At the r2SCAN level, ThP2N4 in C2 shows a number of electrons in occupied 2p states per N atom of 4.2 and a DOS-weighted average of E − E$_{VBM}$ over occupied N 2p states of -3.92 eV.